Simulation summary

vdW-DF-cx run on TiZr2MoN4 (P3m1), on the lattice of TiNb2MoN4 finished: DOS within ~0.2 eV of EF = 0.681 states/eV per atom, spin polarisation of the electronic states near the Fermi level = 1.97 %, largest local magnetic moment (spin contribution) = 0.161 Bohr magnetons